Computed values

Task: estimate the r2SCAN result for Ni substituting for Cu in Cu2TlTe2 (space group I4/mmm) (10% Ni).
Answer: electronic density of states near the Fermi level (within about 0.4 eV) 0.378 states/eV per atom

Q: What does PBEsol give for zinc telluride (space group P6$_4$22, hexagonal)?
A: The calculated largest eigenvalue gap in the neighborhood of the Fermi level is 0.451 eV and the calculated occupied-unoccupied gap is 0.451 eV.
Experiment gives ZnTe (sphalerite, F-43m) a band gap of 2.25 eV (at Γ).

Task: estimate the PBEsol result for RbBaI$_3$ (space group Pnma, orthorhombic).
Answer: ρ$_{calc}$ 4.433 g/cc, mean nearest-neighbor separation 3.458 Å, a-axis length 9.088 Å, lattice parameter b 5.136 Å, cell parameter along the c axis 19.37 Å and average nearest-neighbor distance around Rb (CN = 8) 3.778 Å

Q: What does PBEsol give for a (1 1 0)-oriented surface of NiRu (space group P4/mmm, tetragonal) (10.9 Å thick)?
A: The γ$_{surf}$ is 2.95 J m⁻².

Task: estimate the PBE result for a neutral Zn monovacancy ($\mathrm{V_{Zn}}$) in BeZnO$_2$ (space group P3m1, trigonal) (supercell size: 36 atoms, reference: pure elements).
Answer: formation enthalpy 4.73 eV

Task: estimate the PBE result for Ga$_2$AlAsSb$_2$ (space group Cm, monoclinic).
Answer: heat of formation -0.20 eV atom⁻¹

Task: estimate the LDA result for a (10-10)-oriented surface of hcp zinc (space group P6$_3$/mmc, hexagonal) (9.0 Å thick).
Answer: electron work function 4.39 eV
Experiment gives Zn (P63/mmc) a work function of 4.34 eV (photoelectric).

Q: What does HSE06@PBE give for a neutral S antisite on the W site ($\mathrm{S_{W}}$) in a sheet of WSSe (36-atom simulation cell) (remark: doubtful)?
A: The valence band maximum below the vacuum level is 4.88 eV.

Q: What does PBE+D3(BJ) give for a freestanding sheet of MoAsBr (space group R3m, rhombohedral) (N = 4 layers)?
A: The mean nearest-neighbor separation is 2.572 Å, the separation of the outermost nuclei along the surface normal is 23.09 Å and the average spacing between adjacent layers is 6.519 Å.

Q: What does r²SCAN+D4 give for a neutral O monovacancy ($\mathrm{V_{O}}$) (site 7 of 8) in Mg$_2$GaAl$_3$O$_8$ (space group P1, triclinic) (28-atom simulation cell)?
A: The calculated largest eigenvalue gap in the neighborhood of the Fermi level is 2.914 eV and the calculated occupied-unoccupied gap is 2.914 eV.

Q: What does PBEsol give for Sr2CuWO6 (space group I4/m) (remark: doubtful)?
A: The electronic density of states near the Fermi level (within about 0.4 eV) is 0.173 states/eV per atom and the near-E$_F$ spin polarization is -18.73 %.

Q: What does SevenNet-l3i5 (machine-learned potential) give for Mg$_2$CdZn$_3$O$_6$ (space group R3, rhombohedral)?
A: The bulk modulus is 115 GPa.

Task: estimate the MACE-MPA-0 (machine-learned potential) result for Zr incorporated on the Ti sublattice ($\mathrm{Zr_{Ti}}$) in HfTiSe$_4$ (space group P-3m1, trigonal) (site fraction 1/4) (remark: doubtful: it includes the strain energy of another functional's geometry).
Answer: ΔE$_{sub}$ -0.72 eV

Q: What does PBEsol give for a (0 1 0)-oriented surface of In$_2$AlAs$_2$Sb (space group Imm2, orthorhombic) (4.3 Å thick)?
A: The valence band maximum below the vacuum level is 4.77 eV.

Q: What does optB88-vdW give for KRbMg$_4$As$_2$S$_2$ (space group C222, orthorhombic)?
A: The energy of mixing ΔE$_{mix}$ (reference states: RbMg$_2$AsS and KMg$_2$AsS, both in space group I-4m2) is 2.059 meV/atom.

Q: What does PBE+D3(BJ) give for a sheet of Y2BNBr2 (space group Cm) (1 layer)?
A: The cleavage energy E$_{cl}$ is 0.25 J m⁻².